Computed values

formula & case & theory & remark & interatomic distance from the attacked Hf center to the leaving-group O [Å] & Hf(attacked)–Br(molecule) distance [Å] & Br(molecule)–H(transferred) distance [Å] & interatomic distance between the departing O and the migrating H [Å] \\
\hline
HfO$_{2}$ glass & reaction Hf-O + HBr → Hf-Br + H-O of one molecule with one Hf-O bond, at one 2.08 Å bond picked for a low product, with the attacked Hf bonded to 6 O, and the leaving O to 3 Hf at angles of 111° and 139° to the bond, in the product & r2SCAN+rVV10 & a learned potential made the glass; other bonds change too; the molecule falls apart with no barrier & 3.53 & 2.79 & 3.35 & 0.98 \\